r²SCAN+rVV10 run on C14H26Cl8Cu2N4O2 (P-1) finished: formation energy = -0.40 eV per atom
r2SCAN run on TiNi4Ga3 (P4/mmm) (remark: metallic, and in good metals electrons carry most of the heat) finished: bulk over shear modulus = 2.87, longitudinal sound speed = 5.60 km/s, transverse sound speed = 2.73 km/s, mean sound speed = 3.07 km/s, Debye temperature = 397 K, minimum lattice thermal conductivity = 1.2 W/(m K)